Simulation summary

- Cu15Al4 (P4/mmm), -3% biaxial strain in the (001) plane, other dimensions held: PET-MAD-S 1.6 (machine-learned potential) strain-induced change in total energy 20.14 meV per atom, average in-plane stress (tensile positive) -9.377 GPa
- Ru2SnSeS2 (Pc), +3% uniaxial strain along [010]: PET-MAD-S 1.6 (machine-learned potential) strain-induced change in total energy 11.23 meV per atom, uniaxial stress (+ tensile, − compressive) 6.636 GPa
- dipotassium sodium hexafluoroaluminate (K2NaAlF6) (Fm-3m), +1.5% biaxial strain in the (111) plane: MACE-MPA-0+D3(BJ) (machine-learned potential) strain-induced change in total energy 1.696 meV per atom, average in-plane stress (tensile positive) 1.304 GPa
- bismuth vanadate (BiVO4) (P4/nbm), +0.8% uniaxial strain along [100]: MACE-MPA-0 (machine-learned potential) strain-induced change in total energy 0.225 meV per atom, uniaxial stress (+ tensile, − compressive) 0.690 GPa
- MnCoPdNi (Pmmm), -3% biaxial strain in the (100) plane: PET-OMat-S (machine-learned potential) strain-induced change in total energy 14.65 meV per atom, average in-plane stress (tensile positive) -6.735 GPa
- GaAlAsSb (R3m), +2% biaxial strain in the (10-10) plane: PBE+D3 strain-induced change in total energy 7.261 meV per atom, average in-plane stress (tensile positive) 2.240 GPa
- indium monosulfide (InS) (P-6m2), -1.5% biaxial strain in the (0001) plane: PET-MAD-S 1.6+D3(BJ) (machine-learned potential) strain-induced change in total energy 3.779 meV per atom, average in-plane stress (tensile positive) -1.642 GPa
- alpha-Si3N4 (P31c), -1.5% uniaxial strain along [0001]: GFN1-xTB (tight binding) strain-induced change in total energy 2.160 meV per atom, uniaxial stress (+ tensile, − compressive) -4.121 GPa
- WMoO6, 2D sheet, +1.2% uniaxial strain along a shortest lattice vector: MACE-MPA-0 (machine-learned potential) strain-induced change in total energy 1.318 meV per atom, 2D uniaxial stress σ (positive in tension) 1.955 N/m
- HfPtS4, 2D sheet, +0.5% biaxial strain in its plane: PET-MAD-S 1.6 (machine-learned potential) strain-induced change in total energy 0.436 meV per atom, mean in-plane stress (σxx + σyy)/2 (negative in compression) 0.378 N/m
- Al2TaNbO8 (Cm), -1.5% uniaxial strain along [010]: SevenNet-l3i5 (machine-learned potential) strain-induced change in total energy 2.118 meV per atom, uniaxial stress (+ tensile, − compressive) -3.715 GPa
- Li4AlGa3O8 (P1), +1.2% biaxial strain in the (001) plane: r²SCAN strain-induced change in total energy 1.402 meV per atom, average in-plane stress (tensile positive) 2.130 GPa
- Ge5SiN8 (Pm), +1% uniaxial strain along [010], other dimensions held: PBEsol strain-induced change in total energy 1.531 meV per atom, uniaxial stress (+ tensile, − compressive) 4.145 GPa
- SbNbSe4, 2D sheet, +3% biaxial strain in its plane: PET-OMat-S (machine-learned potential) strain-induced change in total energy 14.99 meV per atom, mean in-plane stress (σxx + σyy)/2 (negative in compression) 1.757 N/m
- Sb4TeSe (P-3m1), +0.75% uniaxial strain along [0001]: PBEsol strain-induced change in total energy 0.078 meV per atom, uniaxial stress (+ tensile, − compressive) 0.268 GPa
- BaFe2PAs (I4mm), +2.4% uniaxial strain along [110]: PET-OMat-S (machine-learned potential) strain-induced change in total energy 4.575 meV per atom, uniaxial stress (+ tensile, − compressive) 3.124 GPa